crystal; space group; case; method; remark; result
cubic NiSi₂ (nickel disilicide); #225; randomly located nitrogen interstitial defects (N_i), 5.8 defects per 100 lattice sites; PBEsol; not fully relaxed; "RMS atomic displacement from lattice sites 0.23 Å; largest principal strain against the perfect crystal at equal volume (in any cell, uncertain by up to 2 points) 1.9 %; average number of Si neighbors per interstitial atom 2.3; average number of Ni neighbors per interstitial atom 1"
orthorhombic NiSi (nickel monosilicide); #62; random distribution of Ni on the Si sublattice, 3.1 defects per 100 lattice sites, i.e. 6% of the Si sublattice; PBEsol; a cell changed shape, which a film might not allow; "RMS atomic displacement from lattice sites 0.13 Å; largest principal strain against the perfect crystal at equal volume (in any cell, uncertain by up to 2 points) 6.2 %"